Simulation summary

Crystal & Space group & Case & experiment & Theory & Remark & Result \\
\hline
AgPdAl2 & Fm-3m & (110) surface, 4.4 Å film & - & PBE & - & surface energy σ 0.82 J/m^2 \\
BaSr$_2$Ti$_3$O$_9$ & P-3m1 & $\mathrm{V_{O}}^{×}$ defect (site 2 of 2), 30-atom host supercell & - & PBEsol & - & calculated largest energy gap near the Fermi level 1.985 eV; calculated HOMO-LUMO energy gap ΔE$_{HL}$ 0.000 eV \\
(010) ordered Sn$_{0.5}$Si$_{0.5}$O$_2$ surface & Cmmm & 6.4-Å-thick slab & - & PBEsol & - & ionization potential 7.57 eV \\
ordered GeTe$_{0.25}$S$_{0.75}$ & Pm-3m & - & - & PBEsol & - & θ$_D$^el 372.9 K \\
ZrSi2 & Cmcm & (001) surface, 5.5 Å film & ZrSi2 (Cmcm): work function 3.95 eV & PBE & - & electron work function 4.02 eV \\
HgZn$_5$SeTe$_5$ & P3m1 & $\mathrm{Ga_{Zn}}$ defect (site 2 of 5), 1 in every 15 substituted & - & RPBE & doubtful & total spin moment per cell 0.333 Bohr magnetons; maximum spin magnetic moment on a single atom 0.091 Bohr magnetons \\
ordered Sn$_{0.375}$Si$_{0.125}$Ge$_{0.5}$ & R3 & - & - & optB86b-vdW & doubtful: it includes the strain energy of another functional's geometry & ΔH$_{mix}$ relative to Sn$_3$Ge$_5$ (R3) and Sn$_3$Si$_5$ (R3) -4.907 meV atom⁻¹ \\
TiVSi4 & Amm2 & (010) surface, 3.5 Å film & - & PET-OMat-S (machine-learned potential) & - & surface energy σ 1.95 J/m^2 \\